Within r2SCAN+rVV10, dichlorobis(cyclopentadienyl)hafnium adsorbed on a full inhibitor layer of (dimethylamino)trimethylsilane (bound by SiMe3(NMe2) → SiC5H14N* + ½ H2; 2.0 per nm²) on pristine W(110) (lateral cell area: 1.48 nm²) is found to have a d(Cl_mol···H_inh), shortest of 2.83 Å, a height of the precursor's Hf relative to the undisturbed layer's topmost non-H atom of 2.2 Å and a q$_{Bader}$ of the adsorbed molecule of -0.02 e.
Within scalar-relativistic r2SCAN, an isolated Co⁰–Zn⁰ atom pair (lowest-energy state found, zero impact parameter, as a function of c.m. collision energy) (remark: not checked against measurements) is found to have a classical turning point at 300 eV of 0.752 Å, a classical turning point at 1000 eV of 0.533 Å and a classical turning point at 3000 eV of 0.3805 Å.